Calculated properties

* V2N in P-31m, Rh migration by the vacancy mechanism, on V's site, paired with a vacancy of V: optB86b-vdW on r2SCAN geometries (remark: not checked against measurements) impurity–vacancy binding energy (positive if attractive) 0.45 eV
* ScAl in Pm-3m, Pd migration by the vacancy mechanism, on Sc's site, paired with a vacancy of Sc: optB86b-vdW on r2SCAN geometries (remark: not checked against measurements; may not be converged with the cell's size) impurity–vacancy binding energy (positive if attractive) 0.07 eV
* Ti$_2$CN in I4$_1$/amd, tetragonal, vacancy-mediated antimony diffusion, ordered alloy, substitutional on the Ti site, paired with a Ti vacancy: r2SCAN meta-GGA (remark: not checked against measurements) impurity–vacancy binding energy (positive if attractive) 0.46 eV
* ditantalum carbide (Ta$_2$C) in P$\bar{3}$m1, trigonal, vacancy-mediated zirconium diffusion, replacing tantalum, with a tantalum-site vacancy as its partner: optB86b-vdW on r2SCAN geometries (remark: not checked against measurements) impurity–vacancy binding energy (positive if attractive) 0.36 eV
* tantalum(III) nitride (TaN) in P$\bar{6}$2m, hexagonal, vacancy-mediated nickel diffusion, replacing tantalum, with a tantalum-site vacancy as its partner: r2SCAN meta-GGA (remark: not checked against measurements; may not be converged with the cell's size) impurity–vacancy binding energy (positive if attractive) -0.25 eV
* hafnium(IV) carbide (HfC) in Fm$\bar{3}$m, cubic, vacancy-mediated iron diffusion, replacing hafnium, with a hafnium-site vacancy as its partner: optB86b-vdW on r2SCAN geometries (remark: not checked against measurements) impurity–vacancy binding energy (positive if attractive) 1.23 eV
* molybdenum hemicarbide (Mo$_2$C) in Pbcn, orthorhombic, vacancy-mediated tin diffusion, replacing molybdenum, paired with a molybdenum vacancy, with a < c < b: r2SCAN meta-GGA (remark: not checked against measurements; the host rearranges differently round the pair and the lone vacancy) impurity–vacancy binding energy (positive if attractive) 1.49 eV
* AlTa$_2$C in P6$_3$/mmc, hexagonal, vacancy-mediated manganese diffusion, replacing aluminum, with an aluminum-site vacancy as its partner: PBEsol on r2SCAN geometries (remark: not checked against measurements) impurity–vacancy binding energy (positive if attractive) -0.10 eV
* Nb2N in P-31m, Os migration by the vacancy mechanism, on Nb's site, paired with a vacancy of Nb: PBEsol on r2SCAN geometries (remark: not checked against measurements) impurity–vacancy binding energy (positive if attractive) 0.52 eV
* NbN in P-6m2, Hf migration by the vacancy mechanism, on Nb's site, paired with a vacancy of Nb: optB86b-vdW on r2SCAN geometries (remark: not checked against measurements) impurity–vacancy binding energy (positive if attractive) 0.31 eV
* Ni2Al3 in P-3m1, La migration by the vacancy mechanism, on Al's site, paired with a vacancy of Al: RPBE on r2SCAN geometries (remark: not checked against measurements; the host rearranges differently round the pair and the lone vacancy) impurity–vacancy binding energy (positive if attractive) 2.84 eV
* ruthenium monoaluminide (RuAl) in Pm$\bar{3}$m, cubic, vacancy-mediated iridium diffusion, replacing ruthenium, with a ruthenium-site vacancy as its partner: optB86b-vdW on r2SCAN geometries (remark: not checked against measurements) impurity–vacancy binding energy (positive if attractive) 0.04 eV